First-principles data

crystal; symmetry; method; result
Rh5Ir; Cmmm; r2SCAN; "unscreened free-electron (Drude) plasma energy 8.80 eV; smallest eigenvalue of the unscreened plasma frequency tensor 8.21 eV; ħω of the lowest plasmon 9.15 eV; localised surface plasmon Q factor (−ε_1/ε_2) for 633 nm light 1.1; solar-weighted absorptance of an optically thick sample 17 %; light transmittance τ_v of a 10 nm layer 9 %"
PtSr3Ba; I4mm; r2SCAN+rVV10; "unscreened free-electron (Drude) plasma energy 1.55 eV; smallest eigenvalue of the unscreened plasma frequency tensor 1.47 eV; ħω of the lowest plasmon 7.12 eV; localised surface plasmon Q factor (−ε_1/ε_2) for 633 nm light 0.70; solar-weighted absorptance of an optically thick sample 42 %; light transmittance τ_v of a 10 nm layer 53 %"
Fe2Mn; I41/amd; r2SCAN; "unscreened free-electron (Drude) plasma energy 2.42 eV; smallest eigenvalue of the unscreened plasma frequency tensor 1.51 eV; ħω of the lowest plasmon 11.25 eV; localised surface plasmon Q factor (−ε_1/ε_2) for 633 nm light 0.28; solar-weighted absorptance of an optically thick sample 36 %; light transmittance τ_v of a 10 nm layer 20 %"
LaPdBi2; I4/mmm; r2SCAN+rVV10; "unscreened free-electron (Drude) plasma energy 3.87 eV; smallest eigenvalue of the unscreened plasma frequency tensor 2.76 eV; ħω of the lowest plasmon 12.66 eV; localised surface plasmon Q factor (−ε_1/ε_2) for 633 nm light 0.10; solar-weighted absorptance of an optically thick sample 42 %; light transmittance τ_v of a 10 nm layer 31 %"
Nb5RuPt4; P4/mmm; r2SCAN; "unscreened free-electron (Drude) plasma energy 5.75 eV; smallest eigenvalue of the unscreened plasma frequency tensor 3.98 eV; ħω of the lowest plasmon 13.19 eV; localised surface plasmon Q factor (−ε_1/ε_2) for 633 nm light 0.19; solar-weighted absorptance of an optically thick sample 34 %; light transmittance τ_v of a 10 nm layer 15 %"
Al5Ag3; Amm2; r2SCAN; "unscreened free-electron (Drude) plasma energy 6.84 eV; smallest eigenvalue of the unscreened plasma frequency tensor 6.49 eV; ħω of the lowest plasmon 12.90 eV; localised surface plasmon Q factor (−ε_1/ε_2) for 633 nm light 1.1; solar-weighted absorptance of an optically thick sample 19 %; light transmittance τ_v of a 10 nm layer 16 %"
Co6WV; P-6m2; r2SCAN; "unscreened free-electron (Drude) plasma energy 2.82 eV; smallest eigenvalue of the unscreened plasma frequency tensor 2.59 eV; ħω of the lowest plasmon 16.08 eV; solar-weighted absorptance of an optically thick sample 34 %; light transmittance τ_v of a 10 nm layer 6 %; spectral width of the indefinite-permittivity range 0.00 eV"
In3Ho5; I4/mcm; r2SCAN; "unscreened free-electron (Drude) plasma energy 2.40 eV; smallest eigenvalue of the unscreened plasma frequency tensor 1.85 eV; ħω of the lowest plasmon 12.91 eV; localised surface plasmon Q factor (−ε_1/ε_2) for 633 nm light 0.03; solar-weighted absorptance of an optically thick sample 45 %; light transmittance τ_v of a 10 nm layer 32 %"
Ir2RuFe; P4/mmm; r2SCAN; "unscreened free-electron (Drude) plasma energy 5.21 eV; smallest eigenvalue of the unscreened plasma frequency tensor 3.30 eV; localised surface plasmon Q factor (−ε_1/ε_2) for 633 nm light 0.34; solar-weighted absorptance of an optically thick sample 26 %; light transmittance τ_v of a 10 nm layer 9 %; spectral width of the indefinite-permittivity range 0.00 eV"
Cu2MgLa; Pmmn; r2SCAN; "unscreened free-electron (Drude) plasma energy 3.90 eV; smallest eigenvalue of the unscreened plasma frequency tensor 3.00 eV; ħω of the lowest plasmon 11.83 eV; localised surface plasmon Q factor (−ε_1/ε_2) for 633 nm light 0.35; solar-weighted absorptance of an optically thick sample 38 %; light transmittance τ_v of a 10 nm layer 31 %"
Ti8C2N; C2/m; r2SCAN; "unscreened free-electron (Drude) plasma energy 2.51 eV; smallest eigenvalue of the unscreened plasma frequency tensor 2.28 eV; ħω of the lowest plasmon 14.16 eV; solar-weighted absorptance of an optically thick sample 47 %; light transmittance τ_v of a 10 nm layer 25 %; spectral width of the indefinite-permittivity range 0.00 eV"
BiY6P2S3; C2/m; r2SCAN; "unscreened free-electron (Drude) plasma energy 3.59 eV; smallest eigenvalue of the unscreened plasma frequency tensor 2.73 eV; ħω of the lowest plasmon 16.79 eV; solar-weighted absorptance of an optically thick sample 56 %; light transmittance τ_v of a 10 nm layer 63 %; spectral width of the indefinite-permittivity range 0.00 eV"
Pt7AlSn2; I4/mmm; r2SCAN; "unscreened free-electron (Drude) plasma energy 5.15 eV; smallest eigenvalue of the unscreened plasma frequency tensor 4.43 eV; localised surface plasmon Q factor (−ε_1/ε_2) for 633 nm light 0.19; solar-weighted absorptance of an optically thick sample 36 %; light transmittance τ_v of a 10 nm layer 21 %; spectral width of the indefinite-permittivity range 0.00 eV"
Co2CsP2; I4/mmm; r2SCAN; "unscreened free-electron (Drude) plasma energy 3.19 eV; smallest eigenvalue of the unscreened plasma frequency tensor 1.02 eV; ħω of the lowest plasmon 13.41 eV; solar-weighted absorptance of an optically thick sample 60 %; light transmittance τ_v of a 10 nm layer 35 %; spectral width of the indefinite-permittivity range 0.24 eV"
Sc4MgZn5; P4/mmm; r2SCAN; "unscreened free-electron (Drude) plasma energy 3.77 eV; smallest eigenvalue of the unscreened plasma frequency tensor 3.16 eV; ħω of the lowest plasmon 13.16 eV; localised surface plasmon Q factor (−ε_1/ε_2) for 633 nm light 0.16; solar-weighted absorptance of an optically thick sample 43 %; light transmittance τ_v of a 10 nm layer 27 %"
Fe2V; I4/mmm; r2SCAN; "unscreened free-electron (Drude) plasma energy 4.58 eV; smallest eigenvalue of the unscreened plasma frequency tensor 4.17 eV; ħω of the lowest plasmon 7.01 eV; solar-weighted absorptance of an optically thick sample 44 %; light transmittance τ_v of a 10 nm layer 20 %; spectral width of the indefinite-permittivity range 0.00 eV"